[HSE06+D3(BJ)] TaWSe3S in Pm, (001) biaxial strain, ε = +1.5%: mean in-plane stress, positive in tension = 3.621 GPa
[r²SCAN] HfZrMo2 in Fm-3m (remark: doubtful): phonon-limited resistivity at 300 K = 46.4 μΩ cm
[WC] Ag2Ga2STe3 in C2: calculated band gap = 0.49 eV
[SevenNet-l3i5 (machine-learned potential)] BaNb2O6 in C2/m: bulk modulus = 81 GPa
[WC] CaInAlSe4 in I-4 (remark: doubtful: it includes the strain energy of another functional's geometry): energy of formation = -1.00 eV/atom
[r²SCAN] TiRhAl2 in P4/mmm: density = 5.783 g/cm³, mean distance to the nearest neighbour = 2.627 Å, lattice constant a = 2.926 Å, lattice constant c = 6.866 Å, mean distance from the Rh site to its 12 nearest neighbours = 2.683 Å
[SOGGA] CsKIn2Pb2 in P4mm, +3.38% shear strain between [100] and [001]: energy relative to the unstrained cell = 0.717 meV/atom, shear stress = 0.182 GPa
[HSE06] K6Au2IBr3 in C2: lattice constant a = 8.342 Å, lattice constant b = 14.49 Å, lattice constant c = 8.335 Å, density = 3.482 g/cm³, mean distance to the nearest neighbour = 3.349 Å, β of the conventional cell = 109.6 °